Computed values

We ran DFT-r2SCAN on the Mg 2p core level of Mg2ZnO3 in P-3m1 (reference: magnesium, in space group 194) and found that its EB referred to the valence-band maximum (VBM) is 48.01 eV, its XPS chemical shift is -1.49 eV, its core-level shift in the initial-state approximation is -3.68 eV and its screening contribution to the core-level shift is 2.19 eV.
We ran DFT-HSE06 on the Ni 2p3/2 core level of NiWO4 in P2/c and found that its EB referred to the valence-band maximum (VBM) is 851.27 eV.